the reaction H2O2* → 2 OH* on Rh(111) precovered with 1.3 hfac per nm² (1.57 nm² cell, hfac: hexafluoroacetylacetonate) was studied in harmonic transition-state theory on r2SCAN+rVV10//rev-vdW-DF2 (remark: the same calculation in rev-vdW-DF2 missed its lab check on clean surfaces' barriers; the saddle is mainly another motion than the bond's breaking; the slab's lower magnetic state isn't used), where its lg(k_rev/s⁻¹) at 300 °C, site-normalised, unit coverages equals -13.6.

Within harmonic transition-state theory on r2SCAN+rVV10//rev-vdW-DF2, the reaction Ru(C2H5)Cp(CO)2* → Ru(C2H4)Cp(CO)2* + H* on Ru(10-15) (remark: the same calculation in rev-vdW-DF2 missed its lab check on barriers; an adsorbate's ring lies on the surface, and has nearly left its metal) is found to have a lg(k_rev/s⁻¹) at 300 °C, site-normalised, unit coverages of -14.5.

the reaction HCO* → CO* + H* on Al/Cu-terminated θ-CuAl2(101) was studied in harmonic transition-state theory on RPBE//rev-vdW-DF2, where its lg(k_rev/s⁻¹) at 300 °C, site-normalised, unit coverages equals 10.1.